{"compound": "CoPtAs", "space_group": "F-43m", "system": "on the lattice of CoNiAs", "method": "HSE06 hybrid DFT", "magnetization M [μB/atom]": 0.33}
{"compound": "AlScPAs", "space_group": "Cm", "method": "r2SCAN meta-GGA", "electron effective mass [m₀]": 0.38}
{"compound": "Sn6AuAg2Ni3Pd3", "space_group": "R3", "system": "+2% biaxial strain in the (10-10) plane", "method": "HSEsol", "cell volume per atom [Å³ per atom]": 17.8}
{"compound": "CrCs2F4", "space_group": "I4/mmm", "method": "r²SCAN+rVV10", "remark": "not the ground state", "magnetization M [μB/atom]": 0.00}